First-principles data

[DFT (PBE)] niobium metal (Im-3m, no. 229) (remark: doubtful): D(E) averaged from about 0.4 eV below to about 0.4 eV above EF = 1.404 states/eV per atom
[DFT (PBEsol)] 2H-silicon carbide, (10-10) face, H-terminated 13.3 Å slab: calculated minimum direct band gap = 2.833 eV [measured: bulk SiC (cubic, F-43m): smallest direct gap 6.0 eV (300 K)]
[DFT (PBE)] WMoO4 (Cm, no. 8), nanosheet, 1 layer thick: conduction-band effective mass = 0.42 m_0
[DFT (PBE)] Zr2Ti3N5 (R-3m, no. 166): D(E) averaged from about 0.4 eV below to about 0.4 eV above EF = 0.392 states/eV per atom
[DFT (PBE)] Ti2SiGe (Pmmm), neutral Ti vacancy (site 2 of 2), 32-atom cell, from the pure elements: defect formation energy = 1.62 eV
[DFT-LDA] MgAl2 (Cmcm, no. 63), (100) face, 6.2 Å thick film (remark: doubtful): D(E) averaged from about 0.2 eV below to about 0.2 eV above EF = 0.535 states/eV per atom
[DFT (PBE)] TiPdAlAs (Pmn21, no. 31), Zn_{Pd} center, 25% Zn doping: a = 3.563 Å, length of lattice vector b = 5.822 Å, lattice parameter c = 6.634 Å, average distance from the impurity site to the 10 nearest atoms = 2.860 Å, change in cell volume per atom = 0.590 %
[r2SCAN meta-GGA] Y3InN4 (I4/mmm): a = 4.856 Å, lattice parameter c = 9.653 Å
[DFT (PBE)] HfWN2 (P-6m2), neutral N vacancy (next to 2 Hf and 3 W), 32-atom cell: D(E) averaged from about 0.4 eV below to about 0.4 eV above EF = 0.425 states/eV per atom
[DFT-LDA] HfSnS4 (P2/m, no. 10), nanosheet, number of layers: 2: conduction band minimum below the vacuum level = 6.61 eV
[DFT-LDA] CaBe2As2 (P-3m1, no. 164), (11-20) face, 5.7 Å thick film: specific surface energy = 0.93 J/m²
[SevenNet-0 (machine-learned potential)] HfZr2Si3O12 (P2, no. 3): formation energy = -3.01 eV/atom
[MS2] ZrTaVSi6 (P2, no. 3) (remark: doubtful: it includes the strain energy of another functional's geometry): enthalpy of mixing ΔH_mix from the C222 end members ZrTa2Si6 and ZrV2Si6 = 6.806 meV/atom
[DFT (PBEsol)] CaZn2Sb2 (P-3m1, no. 164), (11-20) face, 8.8 Å thick film: ionization energy = 4.00 eV
[DFT-LDA] InGa2AlSb4 (Pmm2), neutral Sb vacancy (next to 2 Al and 2 Ga), 32-atom cell, from the pure elements (remark: doubtful: it includes the strain energy of another functional's geometry): defect formation energy = 3.51 eV
[DFT-LDA] CdSe, (110) film, about 8 Å thick, with S for the outermost Se: ionization energy = 5.48 eV